Calculated properties

HSE06 predicts that a complex of Ti on the Al site and S on the N site in 2H-AlN (charge 0, spin 1, about C3v symmetry, nucleus: Al with 3 N at 1.85 to 1.87 Å and 1 S at 2.20 Å, 3.76 Å from the atom with the most spin, mean of 3 alike) (remark: the isotropic part lacks core polarization) has a principal ²⁷Al hyperfine value (smallest in size) of 9.80 MHz, a principal ²⁷Al hyperfine value (middle in size) of 10.0 MHz and a principal ²⁷Al hyperfine value (largest in size) of 13.1 MHz.